ordered Zr0.5Ti0.5Te3 (space group Pm) by LDA (VWN) (remark: doubtful: it includes the strain energy of another functional's geometry) → enthalpy of mixing ΔH_mix from the P21/m end members ZrTe3 and TiTe3 8.520 meV/atom